DFT results

[DFT-PBE] Al3P2As (P1), S substituting for As (site 1 of 2), 1 in 4: cell parameter a = 3.922 Å, cell parameter along the b axis = 6.856 Å, unit-cell edge length c = 10.34 Å, average nearest-neighbor distance at the 4-coordinate dopant site = 2.448 Å, relative change in mean atomic volume = -1.552 %
[DFT-PBEsol] CrN2Ta (P-6, no. 174): crystal density = 10.75 g/cm³, mean nearest-neighbour distance = 1.982 Å, cell parameter a = 4.993 Å, unit-cell edge length c = 5.603 Å, average bond length from Cr to its 3 closest atoms = 1.992 Å
[DFT-PBE] Hg3S2Se (100) (I-4m2, no. 119), 8.4 Å thick layer: calculated lowest direct band-gap energy E_dir = 0.696 eV
[DFT-HSE06] marcasite-type P2Ru: calculated widest DOS gap near the Fermi level EF = 1.088 eV, calculated HOMO-LUMO energy gap ΔEHL = 1.088 eV; vs experiment: optical gap = 0.8 eV (single crystal, 298 K, contains 0.85 wt% Sn from flux, optical absorption edge)
[MACE-MPA-0 (machine-learned potential)] AlGaInO6Sc (R3, no. 146): mean atomic volume = 10.9 A^3/atom
[PBE+D3(BJ)] B2Te5 (I4/m), (100) surface, 16.0 Å film (remark: doubtful: it includes the strain energy of another functional's geometry): γ_surf = 0.43 J m⁻²
[SevenNet-l3i5 (machine-learned potential)] O4SiZn2-II, neutral Zn vacancy (VZn), 28-atom simulation cell, with respect to the elemental phases: E_f = 6.33 eV
[DFT (LDA)] Ge2NiPd2Ru (001) (P-4m2, no. 115), 19.2 Å thick layer (remark: doubtful: it includes the strain energy of another functional's geometry): γ_surf = 1.51 J m⁻²
[DFT-r2SCAN] AgCuIn6 (110) (C2/m, no. 12), 7.8 Å thick layer: work function Φ = 4.14 eV
[AM05] CoMo (101) (P4/mmm, no. 123), 17.0 Å thick layer: density of electronic states g(E) within roughly 0.2 eV on either side of the Fermi level = 0.887 states/eV per atom
[MACE-MPA-0 (machine-learned potential)] CoFeMn2 (F-43m, no. 216): formation energy = 0.03 eV/atom
[DFT-r2SCAN] Na2GeS3 (Cmc21): mean atomic volume = 24.8 A^3/atom